Simulation summary

- monoclinic AlGa₃N₄ (#6), Cu interstitial: the study of a defect (r²SCAN, against HSE06's band edges) E_f(defect) at E_F = (E_V + E_C)/2 for the most favorable chemical potentials 4.13 eV, interstitial incorporation energy of copper from its elemental phase, with the Fermi level at the centre of the band gap 4.08 eV
- tetragonal neodymium oxytelluride (#139), Ca dopant on a Nd site: the study of a defect (r²SCAN, against HSE06's band edges) E_f(defect) at E_F = (E_V + E_C)/2 for the most favorable chemical potentials -0.33 eV
- tetragonal beryllium silicon nitride (#115), F interstitial: the study of a defect (r²SCAN, against HSE06's band edges) E_f(defect) at E_F = (E_V + E_C)/2 for the most favorable chemical potentials 6.84 eV, interstitial incorporation energy of fluorine from its elemental phase, with the Fermi level at the centre of the band gap 2.52 eV
- monoclinic HfPtSr₂O₆ (#14), Na dopant on a Sr site: the study of a defect (r²SCAN, against HSE06's band edges, with one trapped carrier's self-interaction removed) E_f(defect) at E_F = (E_V + E_C)/2 for the most favorable chemical potentials 0.42 eV
- monoclinic C₆O₁₁S (#7), N dopant on an O site: the study of a defect (r²SCAN+rVV10, against HSE06's band edges, with one trapped carrier's self-interaction removed) E_f(defect) at E_F = (E_V + E_C)/2 for the most favorable chemical potentials 2.16 eV
- tetragonal Si₄TeBr₆ (#82), H interstitial: the study of a defect (r²SCAN+rVV10, against HSE06's band edges) E_f(defect) at E_F = (E_V + E_C)/2 for the most favorable chemical potentials 1.74 eV
- orthorhombic beryllium diiodide (#72), Li dopant on a Be site: the study of a defect (r²SCAN+rVV10, against HSE06's band edges, with one trapped carrier's self-interaction removed) E_f(defect) at E_F = (E_V + E_C)/2 for the most favorable chemical potentials 0.45 eV
- Na2Y14RhO14I14Br5 (P-1), Ca on Y's site: the study of a defect (r²SCAN, against HSE06's band edges, with one trapped carrier's self-interaction removed) E_f(defect) at E_F = (E_V + E_C)/2 for the most favorable chemical potentials 0.24 eV